Simulation summary

Quantum ESPRESSO (PBE, charged gate) gives H|Ge1Si1|F with 6×10¹² holes per cm² an electric-field-induced band gap shift of 16 meV. VASP (PBE, rigid bands) gives CN|Si4|H at −0.48% strain with 6×10¹² holes per cm² an electric-field-induced band gap shift of -18 meV, a V_gate of -4.78 V and a t_CET of 1.91 nm. VASP (PBE, rigid bands) gives H/Si1Ge2/Cl under 1% tensile strain at a hole density of 1.25×10¹³ cm⁻² an electric-field-induced band gap shift of -85 meV. r2SCAN gives hole-doped F/Si3/CH₃ (strain ε = +1.5%, p = 1.7×10¹³ cm⁻²) an electric-field-induced band gap shift of 17 meV, a V_gate of -3.54 V and a t_CET of 1.80 nm. Our DFT code (LDA, rigid bands) predicts that Br|Si2Ge1|Br with 6×10¹² electrons per cm² has an electric-field-induced band gap shift of -95 meV.